Calculated properties

When VZr2NbO8 (Cmm2) is calculated with PET-OMat-S (machine-learned potential) (remark: without LO-TO splitting), the top zone-centre optical mode is 760 cm⁻¹.

We ran vdW-DF-cx on CdLa<sub>2</sub>Si<sub>2</sub> (C2/m) and found that its DOS within ~0.2 eV of E<sub>F</sub> is 0.444 states/eV per atom.

When Mg<sub>5</sub>Zn (Pmma) is calculated with DFT (PBEsol), the mean atomic volume is 21.0 Å³/atom.

When Co0.25Ni0.75 (alloy, Fm-3m) is measured, the saturation moment per atom is 0.89 μB. We ran HSE06 hybrid DFT on L12-ordered CoNi<sub>3</sub> (remark: doubtful) and found that its magnetic moment per atom is 1.02 Bohr magnetons per atom.